With RPBE, we obtain for tin at the Σ17 (530)[001] symmetric tilt boundary of bcc Mo (1 solute atom per 0.87 nm²) (remark: only its sign in r2SCAN was checked against measurements) a ΔW_sep per solute atom (Rice-Wang), solute at the most stable site of either fracture surface, negative for embrittlement of -2.01 eV. With RPBE+D4, we obtain for P substituting for Al at the coincidence interface of Al3Sc(111) with two sheets of graphene (one solute atom per 0.87 nm², matched at 3:16 surface cells, rotated by 30°, graphene strained by 1.8% and 1.8%) (remark: the same calculation in r2SCAN missed its lab check; an idealized interface, with no sites tried inside the graphene) a ΔW_sep per solute atom (Rice-Wang), solute on the Al₃Sc fracture surface, negative for embrittlement of 0.00 eV. Calculations on P replacing Si at the (011) twin boundary in C54-phase TiSi₂ (A = 1.13 nm² per solute, unit cell set with c > b > a) with DFT-PBEsol (remark: not checked against measurements; the fracture surfaces are metastable) yield a Rice-Wang ΔW_sep per solute, no solute migration to a better surface site after cleavage (< 0 embrittling) of -0.40 eV. With DFT-r2SCAN, we obtain for Mn substituting for Al at the Σ5 (310)[001] symmetric tilt grain boundary in RuAl with the CsCl structure (1 solute atom per 0.84 nm²) (remark: not checked against measurements; the host has moments that may be an artifact) a Rice-Wang ΔW_sep per solute, no solute migration to a better surface site after cleavage (< 0 embrittling) of 0.24 eV, a change in ideal work of separation per area, solute remaining where cleavage leaves it of 0.05 J/m^2 and a surface segregation energy from a substitutional site in bulk RuAl, solute left at its as-cleaved site (negative if bound) of 0.07 eV. Calculations on W at the Rh(111)/TiN(111) coincidence interface with N-terminated TiN (interfacial solute density of one atom per 1.00 nm², 16:13 surface cells in coincidence at 13.9°, TiN side strained by -0.4% and -0.4%) with RPBE (remark: the same calculation in r2SCAN missed its lab check; an idealized interface, with no sites tried inside the TiN) yield a ΔW_sep per solute atom (Rice-Wang), solute on the TiN fracture surface, negative for embrittlement of 0.97 eV. Calculations on Zr at the Σ5 (001) twist grain boundary in fcc Rh (1 solute atom per 0.72 nm²) with DFT-r2SCAN (remark: only its sign was checked against measurements) yield a ΔW_sep per solute atom (Rice-Wang), solute at the most stable site of either fracture surface, negative for embrittlement of 0.11 eV and a segregation-induced change in ideal work of fracture per unit area, solute at its most stable site on either fracture surface of 0.02 J/m^2. With rev-vdW-DF2, we obtain for C at the coincidence interface of Cu(111) with two sheets of graphene (one solute atom per 0.66 nm², matched at 12:13 surface cells, rotated by 16.1°, graphene strained by -1.5% and -1.5%) (remark: the same calculation in r2SCAN missed its lab check; an idealized interface, with no sites tried inside the graphene) a solute-induced change in the work of separation per solute atom in the Rice-Wang model, solute on the Cu side after fracture (negative = embrittling) of -0.02 eV. With DFT-PBEsol, we obtain for In at the Cu(111)/TiN(111) coincidence interface with N-terminated TiN (interfacial solute density of one atom per 0.66 nm², 4:3 surface cells in coincidence at 30°, TiN side strained by -2.4% and -2.4%) (remark: the same calculation in r2SCAN missed its lab check; an idealized interface, with no sites tried inside the TiN) a solute-induced change in the work of separation per solute atom in the Rice-Wang model, solute on the Cu side after fracture (negative = embrittling) of -1.16 eV. Calculations on S substituting for Cu at the metastable form of the coincidence interface of Al-terminated θ-CuAl2(001) with N-terminated WC-type TaN(0001) (interfacial solute density of one atom per 1.08 nm², 3:15 surface cells in coincidence at 15°, TaN side strained by 0.1% and -3.7%) with DFT-PBEsol (remark: the same calculation in r2SCAN missed its lab check; an idealized interface, with no sites tried inside the TaN; the clean interface may be only metastable; a lower structure may exist; the fracture surfaces are metastable; a lower, rearranged form isn't counted; the conductor would break within itself first) yield a ΔW_sep per solute atom (Rice-Wang), solute on the CuAl₂ fracture surface, negative for embrittlement of -0.84 eV. Calculations on H at the coincidence interface of Cu(111) with Al-terminated wurtzite AlN(0001) (one solute atom per 0.72 nm², matched at 13:9 surface cells, rotated by 13.9°, AlN strained by -2.2% and -2.2%) with DFT-PBEsol (remark: the same calculation in r2SCAN missed its lab check; an idealized interface, with no sites tried inside the AlN; the conductor would break within itself first) yield a solute-induced change in the work of separation per solute atom in the Rice-Wang model, solute on the Cu side after fracture (negative = embrittling) of -0.40 eV. Calculations on interstitial O at the coherent interface of C54 TiSi2(001) with O-terminated α-quartz SiO2(0001) (one solute atom per 0.59 nm², matched at 1:1 surface cells, rotated by 0.1°, SiO2 strained by -2.9% and -3.4%, with a the shortest axis and c the longest) with DFT-r2SCAN (remark: this method missed its lab check; an idealized interface, with no sites tried inside the SiO2; the fracture surfaces are metastable; the host has moments that may be an artifact; the conductor would break within itself first; the bare oxygen-rich face may have a lower form) yield a ΔW_sep per solute atom (Rice-Wang), solute on the TiSi₂ fracture surface, negative for embrittlement of -0.77 eV and a ΔW_sep/A, solute on the TiSi₂ fracture surface of -0.21 J/m^2. Calculations on interstitial H at the coincidence interface of C54 TiSi2(001) with Si-terminated 3C-SiC(111) (one solute in every 0.59 nm², 3:7 surface cells coincident, 10.7° twist, SiC lattice strained by 1.6% and 1%, axes ordered from a (shortest) to c (longest)) with DFT-PBEsol (remark: the same calculation in r2SCAN missed its lab check; an idealized interface, with no sites tried inside the SiC) yield a ΔW_sep per solute atom (Rice-Wang), solute on the TiSi₂ fracture surface, negative for embrittlement of -0.36 eV. Calculations on O solute at the CSL-matched Mo(110)‖Ru(0001) interface (1.05 nm² of interface per solute atom, supercell with 15:16 surface cells, rotation angle 24.7°, in-plane strains in Ru of 3% and 0.9%) with RPBE (remark: the same calculation in r2SCAN missed its lab check; an idealized interface, with no sites tried inside the Ru) yield a solute-induced change in the work of separation per solute atom in the Rice-Wang model, solute on the Mo side after fracture (negative = embrittling) of -3.14 eV. With DFT-PBEsol, we obtain for interstitial H at the coincidence interface of tetragonal MoSi₂(110) with Ti-terminated TiN(111) (interfacial solute density of one atom per 0.71 nm², 4:9 surface cells in coincidence at 0.1°, TiN side strained by 0.9% and 0.6%) (remark: the same calculation in r2SCAN missed its lab check; an idealized interface, with no sites tried inside the TiN; the conductor would break within itself first) a ΔW_sep per solute atom (Rice-Wang), solute on the MoSi₂ fracture surface, negative for embrittlement of -0.12 eV. Calculations on Cl substituting for Ni at the coincidence interface of Si-terminated NiSi2(111) with Ti-terminated TiN(111) (interfacial solute density of one atom per 0.88 nm², 7:12 surface cells in coincidence at 10.9°, TiN side strained by -2.8% and -2.8%) with RPBE (remark: the same calculation in r2SCAN missed its lab check; an idealized interface, with no sites tried inside the TiN; the conductor would break within itself first) yield a ΔW_sep per solute atom (Rice-Wang), solute on the TiN fracture surface, negative for embrittlement of -3.69 eV. With RPBE, we obtain for Ta at the (202̄1)[12̄10] symmetric tilt grain boundary of hcp Ru (1 solute atom per 0.72 nm²) (remark: only its sign in r2SCAN was checked against measurements) a ΔW_sep per solute atom (Rice-Wang), solute at the most stable site of either fracture surface, negative for embrittlement of 0.10 eV. Calculations on interstitial O at the Σ3 (112)[1-10] symmetric tilt grain boundary in fluorite CoSi2 (one solute atom per 1.04 nm²) with DFT-r2SCAN (remark: not checked against measurements; the fracture surfaces are metastable) yield a Rice-Wang ΔW_sep per solute, no solute migration to a better surface site after cleavage (< 0 embrittling) of -1.02 eV, a change in ideal work of separation per area, solute remaining where cleavage leaves it of -0.16 J/m^2 and a free-surface segregation energy from an interstitial site in bulk CoSi₂ (negative if bound), solute left where the cleavage finds it of -2.30 eV. With RPBE, we obtain for C at the coincidence interface of Ru(0001) with bcc Ta(110) (one solute atom per 0.76 nm², matched at 6:5 surface cells, rotated by 19.5°, Ta strained by 0.2% and -1.8%) (remark: the same calculation in r2SCAN missed its lab check; an idealized interface, with no sites tried inside the Ta; the conductor would break within itself first) a solute-induced change in the work of separation per solute atom in the Rice-Wang model, solute on the Ru side after fracture (negative = embrittling) of 0.09 eV. Calculations on Ti_Cu at the (112)[11̄0] symmetric tilt grain boundary in θ-CuAl₂ (1 solute atom per 0.83 nm²) with DFT-r2SCAN (remark: not checked against measurements; the fracture surfaces are metastable) yield a Rice-Wang ΔW_sep per solute, no solute migration to a better surface site after cleavage (< 0 embrittling) of 0.61 eV, a change in ideal work of separation per area, solute remaining where cleavage leaves it of 0.12 J/m^2 and a surface segregation energy from a substitutional site in bulk CuAl₂, solute left at its as-cleaved site (negative if bound) of -0.83 eV. With DFT-PBEsol, we obtain for Cl substituting for Ir at the metastable form of the coincidence interface of IrAl(110) with O-terminated α-quartz SiO2(0001) (interfacial solute density of one atom per 1.27 nm², 10:6 surface cells in coincidence at 0°, SiO₂ side strained by 1.4% and -0.6%) (remark: the same calculation in r2SCAN missed its lab check; an idealized interface, with no sites tried inside the SiO2; the partner has distorted; the clean interface may be only metastable; the conductor would break within itself first; the fracture surfaces are metastable; the bare oxygen-rich face may have a lower form) a ΔW_sep per solute atom (Rice-Wang), solute on the IrAl fracture surface, negative for embrittlement of -1.02 eV. With RPBE, we obtain for P at the coincidence boundary between Ru (0001) and 3C-SiC (111) terminated by Si (interfacial solute density of one atom per 0.76 nm², 4:3 surface cells in coincidence at 30°, SiC side strained by 1.4% and 1.4%) (remark: the same calculation in r2SCAN missed its lab check; an idealized interface, with no sites tried inside the SiC; includes a transfer of charge that parted faces wouldn't have) a ΔW_sep per solute atom (Rice-Wang), solute on the SiC fracture surface, negative for embrittlement of -1.62 eV. With DFT-PBEsol, we obtain for Ru at the Cu(111)/α-Al₂O₃(0001) coincidence interface with Al-terminated α-Al₂O₃ (interfacial solute density of one atom per 0.72 nm², 13:4 surface cells in coincidence at 13.9°, Al₂O₃ side strained by -4.2% and -4.2%) (remark: the same calculation in r2SCAN missed its lab check; an idealized interface, with no sites tried inside the Al2O3; the cell's two interfaces act on each other across the thin layer; the fracture surfaces are metastable) a solute-induced change in the work of separation per solute atom in the Rice-Wang model, solute on the Cu side after fracture (negative = embrittling) of -0.02 eV. With DFT-PBEsol, we obtain for interstitial F solute at the symmetric tilt grain boundary of C11b WSi₂ with boundary plane (103) and tilt axis [010] (1 solute atom per 1.00 nm²) (remark: not checked against measurements) a ΔW_sep per solute atom (Rice-Wang), solute at the most stable site of either fracture surface, negative for embrittlement of -5.01 eV. Calculations on S substituting for Al at the coincidence interface of NiAl(110) with two sheets of graphene (one solute atom in 1.04 nm², cells matched 9:20 at the surfaces, in-plane twist 30°, graphene strains 0.8% and -1.2%) with r²SCAN+rVV10 (remark: the same calculation in r2SCAN missed its lab check; an idealized interface, with no sites tried inside the graphene) yield a ΔW_sep per solute atom (Rice-Wang), solute on the NiAl fracture surface, negative for embrittlement of -0.03 eV and a ΔW_sep/A, solute on the NiAl fracture surface of 0.00 J/m^2.